| Formula | Symmetry | Functional | Heat of formation [eV per atom] |
|---|---|---|---|
| CrP2N5 | P-1, #2 | HSE06+D3 | -0.50 |